{"formula": "scandium gallium aluminum nitride Sc2GaAlN4", "sg": "P4/mmm", "xc": "PET-OMAD-S+D3(BJ) (machine-learned potential)", "incompressibility [GPa]": 222}
{"formula": "magnesium cadmium zinc telluride MgCd2Zn2Te5", "sg": "Imm2", "xc": "PET-OMat-S (machine-learned potential)", "incompressibility [GPa]": 37}
{"formula": "V-Pt-Al compound VPtAl", "sg": "F-43m", "xc": "PBEsol", "incompressibility [GPa]": 171}
{"formula": "CdZn2S2Te", "sg": "P3m1", "xc": "PET-OMat-S (machine-learned potential)", "incompressibility [GPa]": 51}